When an O atom (bonded to 2 In, 1 Ga and 1 Zn; 3.77 Å from the defect) at interstitial H (charge +1; as a hydroxyl; nearest metals Zn at 2.5 Å, Zn at 2.5 Å, In at 2.8 Å, Zn at 3.4 Å and In at 3.5 Å) in amorphous InGaZnO4 of low density (5.53 g/cm³) is calculated with r²SCAN (remark: not checked against measurements; a learned potential made the glass; without the cell's charged background, about 0.2 eV higher per unit of positive charge; with the core hole its sign may differ), the initial-state chemical shift of the O 1s binding energy from its mean in the defect-free film is -0.33 eV and the defect-induced initial-state shift in the O 1s binding energy of the same atom is 0.18 eV.